Simulation summary

Ca4Se3 (space group Pm-3m)
functional: r2SCAN+rVV10
magnetic moment: 0.00 μB per atom

Ba$_2$In$_2$O$_5$ (barium indium oxide) (space group Ima2)
functional: r2SCAN+rVV10
magnetic moment: 0.00 μB per atom

MgGe(BO$_3$)$_2$ (space group R-3)
functional: DFT-HSE06
magnetic moment: 0.00 μB per atom

Ca$_4$Al$_2$Si$_2$O$_{11}$ (space group Cc)
functional: DFT-r2SCAN
magnetic moment: 0.00 μB per atom

Na2USe3 (space group C2/m, monoclinic)
functional: r2SCAN+U
remark: the magnetic order is undecided
magnetic moment: 0.33 μB per atom

Ba$_2$Cu$_7$(AsO$_4$)$_6$ (space group P-1)
functional: r2SCAN+U
magnetic moment: 0.03 μB per atom

Ca$_4$Te$_3$Se (space group P-4m2)
functional: r2SCAN+rVV10
magnetic moment: 0.00 μB per atom

BaDy$_2$S$_4$ (space group Pnma)
functional: DFT-HSE06
remark: 4f moments left out
magnetic moment: 0.00 μB per atom

ZnInAlO$_4$ (space group Cmcm)
functional: DFT-r2SCAN
magnetic moment: 0.00 μB per atom

Sc3IrSi3 (space group Pnma)
functional: DFT-r2SCAN
magnetic moment: 0.00 μB per atom

Nb$_4$Ru (space group C2/m)
functional: DFT-r2SCAN
magnetic moment: 0.00 μB per atom

Ca$_4$ReN$_4$ (space group P-1)
functional: DFT-r2SCAN
magnetic moment: 0.00 μB per atom

MgTeO$_4$ (space group P2/c)
functional: DFT-r2SCAN
magnetic moment: 0.00 μB per atom

Ca$_2$Cu$_3$ (space group Cmce)
functional: DFT-r2SCAN
magnetic moment: 0.00 μB per atom

In$_7$Pb$_2$ (space group P-31m)
functional: DFT-r2SCAN
magnetic moment: 0.00 μB per atom

Bi$_2$Sn$_3$Se$_6$ (space group R-3m)
functional: r2SCAN+rVV10
magnetic moment: 0.00 μB per atom

Zn$_2$TiO$_4$ (dizinc titanate) (space group C2/m)
functional: DFT-r2SCAN
magnetic moment: 0.00 μB per atom

Ca2HfO4 (space group Pbca)
functional: PBE0
magnetic moment: 0.00 μB per atom

Mo3Fe3C (space group Fd-3m)
functional: DFT-r2SCAN
magnetic moment: 1.08 μB per atom

MgNiP$_2$O$_7$ (space group C2)
functional: r2SCAN+U
magnetic moment: 0.00 μB per atom

double perovskite Ca$_2$InTaO$_6$
functional: r2SCANh
magnetic moment: 0.00 μB per atom

LaRuAuGe2 (space group P4/nmm)
functional: DFT-r2SCAN
magnetic moment: 0.00 μB per atom

Cd$_2$Sn$_2$SbAs$_3$ (space group C2)
functional: r2SCAN+rVV10
magnetic moment: 0.00 μB per atom

CaAu2O4 (space group I41/a)
functional: DFT-r2SCAN
magnetic moment: 0.00 μB per atom